Computed values

wurtzite AlN (P63mc), Ga on Al's site next to a vacancy of N, charge 0, spin 1/2, about C1 symmetry, nucleus: Al with 3 N at 1.88 to 1.91 Å, 3.09 Å from the atom with the most spin
functional: PBEsol on HSE06 geometries
aluminum-27 nuclear quadrupole coupling eQV_zz/h: 9.08 MHz
Voronoi spin population of the atom: 0.119 electrons

Si/Ti-terminated C54-TiSi<sub>2</sub>(131) with one Ti atom at 4.6 Å depth replaced by Ag, indices refer to a cell with a < b < c
functional: r2SCAN+rVV10 on rescaled rev-vdW-DF2 geometries
remark: the same calculation in rev-vdW-DF2 missed its lab check on pure metals
E<sub>f</sub>(Ag_Ti) with respect to solid Ag and Ti: 3.28 eV

Ga-Zn-O in the amorphous phase (Ga:Zn at. ratio 1:5), O atom (bonded to 3 Zn; 3.72 Å from the defect) at interstitial H (charge -1; as H on metal; nearest metals Zn at 1.6 Å, Zn at 1.8 Å, Zn at 3.1 Å, Zn at 3.2 Å and Ga at 3.3 Å)
functional: HSE06 on r2SCAN geometries
remark: such values missed their lab check; a learned potential made the glass; usually not the lowest form at this charge
C_Q (e²qQ/h) of ¹⁷O: 4.89 MHz

post-reactive complex for Ni(CH<sub>2</sub>CHCH<sub>2</sub>)<sub>2</sub> + GeH<sub>4</sub> → NiH(CH<sub>2</sub>CHCH<sub>2</sub>) + GeH<sub>3</sub>CH<sub>2</sub>CHCH<sub>2</sub> (ligand exchange, gas phase), singlet state
functional: PBE0-D3(BJ)//ωB97X-D3(BJ)
remark: not checked against measurements
enthalpy relative to the separated reactants at 298 K: 1.2 kJ mol⁻¹